DFT results

| crystal | space group | case | method | remark | result | measured |
|---|---|---|---|---|---|---|
| Ni₂B | No. 140 | (101) surface, 8.1 Å film | WC | - | calculated bandgap energy 0.0 eV | bulk Ni2B (I4/mcm): band gap = 0 eV (metallic, no gap) |
| ordered Mg₀.₂₅Zn₀.₇₅S₀.₅Se₀.₅ | No. 156 | (112̄0) surface, 6.0 Å film | PBE | - | nearest-neighbor distance averaged over all atoms 2.367 Å; geometric slab thickness excluding atomic radii 4.573 Å; shortest interatomic contact 2.268 Å | - |
| CuPt-ordered Ga₀.₅Al₀.₅As | - | (112̄0) surface, 6.1 Å film | HSE06@PBE | - | EA 4.6 eV | - |
| rock-salt HfN | - | - | PW91 | doubtful: it includes the strain energy of another functional's geometry | enthalpy of formation -1.7 eV/atom | formation enthalpy = -88.2 kcal/mol (B1, 298 K) |
| In3P2Sb | P3m1 | (11-20) surface, 8.6 Å film | revPBE | doubtful: it includes the strain energy of another functional's geometry | γ_surf 0.3 J/m² | - |
| Cu₂NiCo | No. 99 | under -3.6% of biaxial strain in the (001) plane | LDA | - | average DOS within approximately ±0.4 eV of the Fermi level 0.831 states/eV per atom; spin polarization ratio near the Fermi energy -44.21 %; largest local magnetic moment (spin contribution) 1.480 Bohr magnetons | - |
| OsHf | No. 166 | neutral Hf vacancy, under +2% of biaxial strain in the (111) plane, 32-atom cell, Hf-rich | PBE | - | defect formation energy 5.2 eV | - |
| NiCo₂Si₆ | No. 71 | (100) surface, 5.7 Å film | PBE | - | E_vac − EF 4.9 eV | - |